First-principles data

1. W2MoGa (P4/nmm): DFT (r2SCAN) shear modulus 110 GPa, Young's modulus 287 GPa
2. Mo2Ir2N (P63/mmc): DFT (r2SCAN) shear modulus 181 GPa, Young's modulus 460 GPa
3. Hf$_2$Al$_2$O$_7$ (Fd$\bar{3}$m, #227): DFT (PBEsol) shear modulus 138 GPa, Young's modulus 348 GPa
4. CoY$_2$Ge$_4$ (Amm2, #38): DFT (r2SCAN) shear modulus 55 GPa, Young's modulus 139 GPa
5. Ni$_3$Y$_6$CsSi$_3$Cl$_6$ (P$\bar{6}$2m, #189): r2SCAN+rVV10 shear modulus 17 GPa, Young's modulus 42 GPa
6. BaSnAs2 (I4/mcm): r2SCAN+rVV10 shear modulus 29 GPa, Young's modulus 72 GPa
7. WO$_3$ (Pmn2$_1$, #31): r2SCAN+U shear modulus 63 GPa, Young's modulus 163 GPa
8. Rb2MgAlGe2 (Pccm): DFT (r2SCAN) shear modulus 14 GPa, Young's modulus 35 GPa
9. SiN (Pbca, #61): DFT (r2SCAN) shear modulus 107 GPa, Young's modulus 266 GPa
10. Ga$_2$Te$_5$ (I4/m, #87): r2SCAN+rVV10 shear modulus 21 GPa, Young's modulus 49 GPa
11. ZnCu$_3$ZrSr$_2$K (P3m1, #156): r2SCAN+rVV10 shear modulus 9 GPa, Young's modulus 25 GPa
12. Rh2In2Sn (P3m1): DFT (PBEsol) shear modulus 53 GPa, Young's modulus 141 GPa